r2SCAN+rVV10 gives the reaction Be (adatom) + Ga (top layer) → Be (top layer) + Ga (adatom) (incorporation of an adatom) on clean GaSb(110) (1.58 nm² cell) (remark: includes a rearrangement of the surface) a bond length averaged over the Be adatom's bonds to the host lattice of 2.73 Å.